Compound, Space group, System, Theory, Remark, Result
5-layer stack of MoS2 in AbA BcB CbC AcA CbC stacking, -, "atomic planes listed from the bottom, A/B/C for anions and a/b/c for cations", optB86b-vdW, not checked against measurements, mean electrostatic potential at layer 2's atoms minus layer 1's (from the bottom) -50.3 mV; mean electrostatic potential at layer 3's atoms minus layer 2's (from the bottom) 0.1 mV; mean electrostatic potential at layer 4's atoms minus layer 3's (from the bottom) 58.1 mV; mean electrostatic potential at layer 5's atoms minus layer 4's (from the bottom) -65.3 mV
gaseous C2H6, -, "10 Pa partial pressure, N2 buffer gas at 100 Pa", unimolecular rate theory on r²SCAN-D4//PBE0-D3(BJ), the same calculation in ωB97M-V missed its lab check on main-group rates; faster routes may be missing, log10 of an upper bound on the total one-step unimolecular decomposition rate in s⁻¹ (100 °C) -30.7; log10 of an upper bound on the total one-step unimolecular decomposition rate in s⁻¹ (200 °C) -20.9; log10 of an upper bound on the total one-step unimolecular decomposition rate in s⁻¹ (300 °C) -14.6; log10 of an upper bound on the total one-step unimolecular decomposition rate in s⁻¹ (400 °C) -10.2; temperature at which an upper bound on the total one-step unimolecular decomposition rate reaches 0.01 s⁻¹ 745 °C
"hydroxylated monoclinic HfO2(-111) surface (2.3 terminal OH/nm², 2.3 bridging OH/nm²)", -, "C atom (in C3H8HfN; bonded to 2 H, N and C) of the adsorbed product of the step O-H* + (O)2Hf(NEtMe)2* → (O)3Hf(NEtMe)* + HNEtMe (earlier: Hf(NEtMe)4 binds at O-H and loses NEtMe as HNEtMe, then the grafted group loses NEtMe as HNEtMe to another O-H), coverage = 0.76/nm2", PBEsol ΔSCF on r²SCAN+rVV10 geometries, "its lab check passed, but had no case like this; the product may have lower forms", "core-level C 1s binding energy (from the vacuum level of the adsorbate-free surface, calibrated to one measured line) 290.80 eV"
"Pca2_1 ZrO2:(Al,Ga) with 3.12% Al and 3.12% Ga on the cation sublattice and 1.56% charge-compensating V_O on the O sublattice", -, "stress-free, one Zr30AlGaO63 SQS, homogeneous ferroelectric reversal, oxygen shifting across the cation planes via the Pbcm phase", r²SCAN+rVV10, -, mean travel of the anions relative to the cations 0.770 Å; effective charge of an anion over its travel -2.01 e
ZnO (zinc monoxide), -, substitutional Pd impurity at the Zn site, HSE06, -, zero phonon line (electron capture at charge +1) 1.34 eV; relaxation energy (electron capture at charge +1) 0.77 eV; mean phonon energy (electron capture at charge +1) 65 meV; lower bound on the Huang Rhys factor (electron capture at charge +1) 11.9; classical barrier to nonradiative capture (electron capture at charge +1) 0.10 eV
Nb (columbium), "Im-3m, #229", N interstitial defect, RPBE, not checked against measurements, formation energy relative to that of N's most stable site 0.00 eV
monoclinic (P21/c) Hf0.5Zr0.5O2 with Ti on 6.25% of the cation sites, -, "clamped to the polar phase's (001) plane at -2% biaxial strain, in its own lowest orientation, one quasi-random Hf15Zr15Ti2O64 cell", r²SCAN+rVV10, not checked against measurements, calculated band gap (counting any defect levels) 3.55 eV
perovskite BaTiO3 with 5 Sn for Ti in 8 formula units, -, "one quasi-random cell, stress-free, space group Amm2", r²SCAN+rVV10, not checked against measurements, share of O in the valence band edge 0.99; share of Sn in the conduction band edge 0.46; share of O in the conduction band edge 0.35; share of Ti in the conduction band edge 0.19
gaseous dimethylamine (HNMe2), -, "N atom (bonded to H and 2 C), isolated molecular species", r²SCAN ΔSCF on r²SCAN+rVV10 geometries, -, "core-level N 1s binding energy (from the vacuum level, calibrated to one measured line) 404.86 eV; core-level N 1s binding-energy shift (relative to N bonded to 3 H in gaseous NH3) -0.66 eV; initial-state part of the N 1s shift (relative to N bonded to 3 H in gaseous NH3) 0.20 eV; final-state (screening) part of the N 1s shift (relative to N bonded to 3 H in gaseous NH3) -0.86 eV"
fcc Rh(111) / Si-terminated fluorite NiSi2(111) junction, -, "bottom layer named first, 13:7 surface-cell coincidence, residual strain ≤ 2%, close-packed rows at 5° to those of the preceding crystal", r2SCAN, this method missed its lab check; an idealized interface; it has moments that may be an artifact, work of adhesion (between the lower Rh and the upper NiSi2) 3.79 J/m²
surface reaction H2O(ads) + O(ads) → 2 OH(ads) on Ni/Si-terminated NiSi(111), -, -, optB88-vdW//rev-vdW-DF2, the same calculation in rev-vdW-DF2 missed its lab check; a lower minimum lies just before the saddle; the top lies below the separated reactants or products, activation barrier from the separately adsorbed reactants -0.24 eV
nitrogen-on-oxygen substitutional defect in amorphous indium-gallium-zinc oxide (In:Ga:Zn molar ratio of 3:1:2), -, "O site, defect-free cell: d(O–Zn) = 1.93, 2.22 Å, d(O–In) = 2.17, 2.26 Å", HSE06 (relaxed in HSE06), "a learned potential made the glass; not checked against measurements, and a related check on crystals missed; the RPA puts such levels lower in energy; one site in one model", transition level below conduction band (+1/-1) 0.46 eV
"Ca and Hf co-doped wurtzite AlN (12.5% and 12.5% of cation sites, respectively)", -, "cell and ions relaxed to zero stress, single Al36Ca6Hf6N48 SQS cell", r²SCAN+rVV10, -, mean Born effective charge of N (perpendicular to c) -2.66 e; mean Born effective charge of N (along c) -2.81 e
atomic H adsorbed on Ru(0001) precovered with 1.3 cymene per nm², -, "1.59 nm² cell, cymene: p-cymene", rev-vdW-DF2, this method missed its lab check on clean surfaces; the clean surface's cell may differ in width, change in adsorption energy from the clean surface (positive if weaker) -0.01 eV
α-cristobalite SiO2(101) with 4.9 Q³ silanols/nm², -, "C atom (in C4H12NSi; bonded to 3 H and C; one of 3 alike) of the adsorbed product of the step O-H* + SiH2(NHtBu)2 → O-SiH2(NHtBu)* + tBuNH2, coverage = 0.61/nm2", r²SCAN ΔSCF on r²SCAN+rVV10 geometries, not checked against measurements; the product may have lower forms, core-level C 1s binding-energy shift (relative to C bonded to 3 H and C in gaseous SiH2(NHtBu)2) 0.12 eV; initial-state part of the C 1s shift (relative to C bonded to 3 H and C in gaseous SiH2(NHtBu)2) 0.56 eV; final-state (screening) part of the C 1s shift (relative to C bonded to 3 H and C in gaseous SiH2(NHtBu)2) -0.44 eV
gaseous [La(tBu)3]2, -, -, PBE0-D3(BJ), -, dipole moment 1.09 D; HOMO energy -4.99 eV; calculated HOMO-LUMO gap 4.54 eV; zero-point energy 1877.7 kJ/mol; standard entropy at 298 K 978 J/(mol K); harmonic wavenumber of the strongest infrared band 2978 cm-1